We ran GGA-PBE on orthorhombic SrHfO3 [Imma, #74] and found that its mass per unit volume is 7.457 g/cm^3, its average nearest-neighbor distance is 2.181 angstrom, its length of lattice vector a is 5.839 angstrom, its length of lattice vector b is 8.198 angstrom, its length of lattice vector c is 5.845 angstrom and its Hf-site bond length averaged over the 6 nearest neighbours is 2.097 angstrom. Measurements on SrHfO3 (perovskite) find a density of 7.74 g/cm³ (from unit-cell volume).
When W2MoReTe8 [Pmm2] is calculated with r2SCAN+rVV10, the mass per unit volume is 8.949 g/cm^3, the average nearest-neighbor distance is 2.706 angstrom, the length of lattice vector a is 3.497 angstrom, the length of lattice vector b is 14.38 angstrom, the length of lattice vector c is 6.164 angstrom and the Te-site bond length averaged over the 3 nearest neighbours is 2.729 angstrom.